r2SCAN+rVV10 run on bare Ru(0001), bis(acetylacetonato)dicarbonylruthenium adsorbed on a full inhibitor layer of (dimethylamino)trimethylsilane (bound by SiMe3(NMe2) → SiC5H14N* + ½ H2; 1.9 per nm²), 1.57 nm² cell (remark: the inhibitors move aside, over an unknown barrier) finished: shortest O–Ru distance between the molecule and the surface (O in the molecule, Ru in the surface) = 2.10 angstrom, shortest C–Ru distance between the molecule and the surface (C in the molecule, Ru in the surface) = 1.98 angstrom, z(Ru, precursor) − z(top heavy atom, undisturbed layer) = -1.8 angstrom, net molecular charge in the adsorbed state (Bader partitioning) = -1.54 e